First-principles data

Q: What does HSE06 on r²SCAN+rVV10 geometries give for an antipolar Pbca HfO2 (210) slab in vacuum (3 cation layers) (pristine surface, indexed using lattice parameters 10.0, 5.2 and 5.0 Å) (remark: this method missed its lab check; it may have no barrier to the lower form; only metastable; the k-mesh can miss a band edge)?
A: The ionisation energy from the bulk band edge (face with the higher vacuum level) is 6.84 eV and the bulk-based ionization potential (IP) of the surface with lower E_vac is 6.81 eV.

Q: What does one-shot HSE06 on r²SCAN+rVV10 orbitals and geometries give for a free-standing (101) film of 8 cation layers cut from polar orthorhombic (Pca21) ZrO2 (polar axis c, with 2 × (O replaced by 2 F) on each face per 37 Å² cell) (remark: not checked against measurements; it may have no barrier to the lower form; only metastable; the k-mesh can miss a band edge)?
A: The ionization energy at the positive polar face is 8.14 eV, the ionisation energy at the polarisation's negative face is 10.60 eV, the EA (positive polar face) is 3.39 eV, the electron affinity χ of the negatively poled surface is 5.85 eV and the calculated band gap (counting any surface states) is 4.75 eV.

Task: estimate the r²SCAN+rVV10 result for an unsupported (112) nanosheet comprising 8 cationic layers of t-Hf0.5Zr0.5O2 (P42/nmc) (indices based on a 3.6 × 3.6 × 5.2 Å unit cell, layered Hf/Zr ordering, 1 adsorbed H2O per face, 37 Å² surface cell) (remark: the same calculation in HSE06 missed its lab check; it may have no barrier to the lower form; sensitive to the arrangement of H; only metastable; the k-mesh can miss a band edge).
Answer: ionisation energy from the bulk band edge (face with the higher vacuum level) 8.00 eV and bulk-based ionization potential (IP) of the surface with lower E_vac 7.78 eV